## Ni5Al3 in Cmmm, Ni on Al's site paired with one Al vacancy, with the a axis shorter than b
DFT-r2SCAN results
remark: not checked against measurements; a lower path may exist; a lower form of the defect may exist
saddle-point volume minus initial-state volume for a jump along b: 2.2 Å3
Vineyard prefactor for migration along b: 38 THz
absolute value of the imaginary vibrational frequency of the transition state for the hop along b: 3.4 THz

## amorphous HfO2 with 6.7 OH per 100 Å² of surface, reaction OH* + triazole → C2H2N3* + H2O (triazole = 1,2,4-triazole), 1.19 nm² cell, gas at 10 Pa
transition-state theory on r2SCAN+rVV10 results
remark: not checked against measurements; one patch of a glass that a learned potential made
EA (Arrhenius) for volatile product desorption at 250 °C: 0.68 eV
log10 of the prefactor of desorption of the gaseous product in s⁻¹ at 250 °C: 17.2
log10 k_des (k_des in s⁻¹) for the gaseous product at 250 °C: 10.6

## amorphous InGaZnO4 of low density (4.75 g/cm³), 24 In atoms, defect-free, quenched sample 8
LAK on r2SCAN geometries results
remark: such values missed their lab check, which had only other elements; a learned potential made the glass
¹¹⁵In C_Q magnitude averaged over all sites: 185 MHz
mean absolute ¹¹⁵In quadrupolar coupling constant C_Q over the 5 sites coordinated by 4 O atoms: 193 MHz
mean absolute ¹¹⁵In quadrupolar coupling constant C_Q over the 14 sites coordinated by 5 O atoms: 189 MHz
mean absolute ¹¹⁵In quadrupolar coupling constant C_Q over the 5 sites coordinated by 6 O atoms: 164 MHz

## a-Si4O5N2, one HF molecule, at one cell's bottleneck, in a ring of 8 Si, 3 N and 5 O atoms, centred 1.91 Å from the nearest atom of the undisturbed glass, closest contact H to O 1.80 Å, at the transition state
r2SCAN+rVV10 results
remark: a learned potential made the glass; for the intact gas, which may also react with the glass
highest harmonic eigenfrequency of the guest with the glass immobilised: 3570 1/cm
harmonic vibrational frequency of the guest's 2nd highest mode with the glass atoms frozen: 770 1/cm
3rd highest guest harmonic frequency in the frozen-host approximation: 530 1/cm
4th highest harmonic normal-mode frequency of the gas species with the glass network fixed: 330 1/cm
5th highest harmonic normal-mode frequency of the gas species with the glass network fixed: 170 1/cm

## AlMe3 adsorbed on amorphous SiO2 with 4.1 Si-CH3 per nm², coverage 0.69 per nm², intact
RPA+rSE@PBEsol//r2SCAN+rVV10 results
remark: not checked against measurements; one small patch, and a learned potential made the glass; counts from the monomer, though the vapour can be largely dimers; at best metastable, as a reacted form is lower in r2SCAN+rVV10
adsorption energy, defined as E(adsorbate/surface) − E(surface) − E(free adsorbate): -0.77 eV

## CaSi2 in R-3m, 0.2 at.% excess Si
RPBE + transition-state theory with r2SCAN vibrations results
remark: the same calculation in r2SCAN missed its lab check on diffusion in compounds; a lower path may exist
Ea(Si, ∥ c, 300 °C) for net transport, non-tracer: 4.07 eV
lg D of Si parallel to c at 100 °C, mass-transport diffusivity rather than tracer diffusivity, D in cm² s⁻¹: -53.9
lg D of Si parallel to c at 300 °C, mass-transport diffusivity rather than tracer diffusivity, D in cm² s⁻¹: -34.7
lg D of Si parallel to c at 400 °C, mass-transport diffusivity rather than tracer diffusivity, D in cm² s⁻¹: -29.4

## breaking of the germanium-germanium bond in Ge(GeH3)3-GeH3 (a molecular model of germanium) by the HF2⁻ ion in water, 3 further explicit waters, etchant at 1 mol/L, direct path with no adduct
ωB97M-V/C-PCM//B3LYP-D4 results
remark: this method missed its lab check; the change with temperature is unreliable; ωB97M-V's barriers for Ge and SiGe are far above those from measured etch rates
decadic logarithm of the Eyring–Polanyi rate per bond in s⁻¹ at 80 °C with etchant at 1 mol dm⁻³: -15.5

## gas-phase dissociative ionization e⁻ + AlH2(nPr) → AlH2⁺ + nPr + 2 e⁻
PBE0-D3(BJ)//ωB97X-D3(BJ) results
remark: not checked against measurements
thermodynamic threshold (T = 0 K): 10.32 eV

## tetragonal (P42/nmc) Hf0.5Zr0.5O2 with Y on 6.25% of the cation sites, Sc on 6.25% of the cation sites and compensating vacancies on 3.12% of the O sites, stress-free, one quasi-random Hf14Zr14Y2Sc2O62 cell
DFT-r2SCAN results
remark: not checked against measurements
minimum pseudocubic lattice parameter: 5.098 Å
length of the middle pseudocubic axis: 5.098 Å
largest of the three pseudocubic cell lengths: 5.164 Å

## [SbCl(OH)2] (solvent: water), trigonal pyramidal, singlet
B3LYP-D4/C-PCM with no outer waters results
Sb–Cl bond length: 2.468 Å
bond distance between antimony and the hydroxyl oxygen: 2.001 Å

## gas-phase silylation Pt(MeCp)(CH3)3 + Si2H6 → Pt(MeCp)(SiH3)(CH3)2 + SiH3CH3
ωB97M-V//ωB97X-D3(BJ) results
remark: not checked against measurements
enthalpy of reaction at 298 K: -125.9 kJ mol⁻¹
ΔG of reaction at 100 °C and 1 bar: -121.2 kJ mol⁻¹
ΔG of reaction at 200 °C and 1 bar: -120.0 kJ mol⁻¹
ΔG of reaction at 300 °C and 1 bar: -118.7 kJ mol⁻¹
ΔG of reaction at 400 °C and 1 bar: -117.3 kJ mol⁻¹

## gas-phase dissociation BMe2(NHtBu)⁺ → BMe(NHtBu)⁺ + CH3
ωB97M-V//ωB97X-D3(BJ) results
remark: not checked against measurements
reaction energy for dissociation at 0 K: 1.19 eV

## the first intermediate in the aqueous oxidation of the Ge-Si bond of GeH(SiH3)2-SiH3 (a cluster model of SiGe) by HO2⁻, 3 further explicit waters, etchant at 1 mol/L, multistep oxidation; at this point: with the bond whole
ωB97M-V/SMD//B3LYP-D4 results
Wiberg index of the scissile Ge–Si bond to the leaving group: 0.63
IAO atomic charge at the Ge centre: -0.28 e
IAO-derived partial atomic charge on the Si being displaced: 0.74 e

## reaction Ru(acac)3(g) + 24 N2O(g) → Ru(s) + 15 CO2(g) + 21/2 H2(g) + 24 N2(g), acac: acetylacetonate
ωB97M-V with measured sublimation enthalpies results
remark: this method missed its lab check
reaction enthalpy at 298 K: -70.97 eV

## N4Si3, nitrogen recoil atom, β-Si3N4 structure, off the threefold axes, bonded to 3 Si, 182-atom cell at 0 K, kicked about 3° off [0001], 34° from pointing at a bonded neighbour, on a line that passes 0.1 Å from the N atom 2.9 Å ahead, one trajectory after a recoil of 20.6 eV
RPBE on r2SCAN geometries results
remark: not checked against measurements
total formation energy of the relaxed residual defects: 6.21 eV

## gas-phase La(SH)2⁺ production via e⁻ + La(SH)3 → La(SH)2⁺ + SH + 2e⁻
PBE0-D3(BJ)//ωB97X-D3(BJ) results
remark: not checked against measurements
thermodynamic threshold (T = 0 K): 9.62 eV